Calculated properties

compound & case & theory & result \\
\hline
dissociation step CH$_{2}$CH(a) → CH$_{2}$(a) + CH(a) on the Si-terminated (10$\bar{1}$1) slab of hexagonal MoSi$_{2}$ & - & rev-vdW-DF2 & carbon–carbon distance in the transition structure (bond being broken) 2.00 Å; ν$_{imag}$ of the transition state (magnitude, slab frozen) 448 cm⁻¹; q$_{ads}$(TS), net Bader charge -1.86 e; ZPVE correction to the forward barrier height -0.10 eV \\
second transition state in the aqueous cleavage of the Si-O bond of Si(OH)3-OH by water & 3 further explicit waters, in pure water, associative path; at this point: 2 H transfers & ωB97M-V/SMD//B3LYP-D4 & Si-O Wiberg bond order (bond to the leaving group) 0.63; IAO partial charge of the central Si 1.87 e; net atomic charge of the leaving O from IAO population analysis -0.89 e \\